First-principles data

Q: What does PBEsol give for the (001) surface of Ru2GaBi in P21 (15.2 Å film)?
A: The surface energy γ is 1.00 J m-2.

Q: What does PBEsol give for a (110) slab of zincblende aluminum phosphide (7.8 Å film) (remark: doubtful: it includes the strain energy of another functional's geometry)?
A: The surface energy γ is 0.97 J m-2.

Task: estimate the PBE result for a (100) slab of LuNi2B2C (lutetium nickel borocarbide) in I4/mmm, #139 (3.5 Å film).
Answer: surface energy γ 2.12 J m-2

Q: What does r2SCAN give for a (110) slab of chalcopyrite silver gallium sulfide (10.0 Å film)?
A: The surface energy γ is 0.46 J m-2.

Task: estimate the vdW-DF-cx result for a (001) slab of K2NiF4-type Ba2ZrO4 (20.2 Å film) (remark: doubtful: it includes the strain energy of another functional's geometry).
Answer: surface energy γ 0.78 J m-2

Q: What does rigid-ion Morse (force field) give for a (010) slab of ordered Sr0.25Ca0.75O in C2/m, #12 (5.2 Å film)?
A: The surface energy γ is 1.34 J m-2.

Task: estimate the LDA result for a (11-20) slab of ordered Zr0.5Ti0.5N in R-3m, #166 (4.6 Å film).
Answer: surface energy γ 3.17 J m-2

Task: estimate the EAM (force field) result for a (111) slab of L12 Ag3Au (4.7 Å film).
Answer: surface energy γ 0.93 J m-2

Q: What does PET-MAD-S 1.6 (machine-learned potential) give for a (100) slab of Sr2MgB2O6 in C2/m, #12 (11.8 Å film)?
A: The surface energy γ is 1.07 J m-2.

Task: estimate the r2SCAN result for a (110) slab of Li2PdGa in F-43m, #216 (12.8 Å film) (remark: doubtful: it includes the strain energy of another functional's geometry).
Answer: surface energy γ 0.99 J m-2

Q: What does MEAM (force field) give for a (0001) slab of hcp palladium in P6_3/mmc, #194 (13.9 Å film)?
A: The surface energy γ is 1.38 J m-2.
In experiments on Pd (fcc, Fm-3m), the mean surface energy is 2.1 J/m².

Task: estimate the SevenNet-l3i5 (machine-learned potential) result for a (100) slab of cubic germanium telluride in Fm-3m, #225 (18.0 Å film) (remark: doubtful: the cells may differ in a second way, such as a distortion that only some of them made, so their differences needn't come from the stated change).
Answer: surface energy γ 0.14 J m-2

Q: What does PBE+U give for a (010) slab of brookite titanium dioxide (9.2 Å film) (remark: doubtful: it includes the strain energy of another functional's geometry)?
A: The surface energy γ is 1.12 J m-2.
In the lab, TiO2 (brookite, Pbca) shows a mean surface energy of 1 J/m² (calorimetry).

Task: estimate the LAK result for the (010) surface of AlB3N3P in Cm (7.0 Å film) (remark: doubtful: it includes the strain energy of another functional's geometry).
Answer: surface energy γ 1.07 J m-2

Q: What does PBE+D3 give for a (110) slab of chalcopyrite copper indium diselenide (8.3 Å film) (remark: doubtful: it includes the strain energy of another functional's geometry)?
A: The surface energy γ is 0.55 J m-2.

Task: estimate the WC result for a (11-20) slab of ordered Ga0.5Al0.5As0.5Sb0.5 in P3m1, #156 (6.3 Å film) (remark: doubtful: it includes the strain energy of another functional's geometry).
Answer: surface energy γ 0.57 J m-2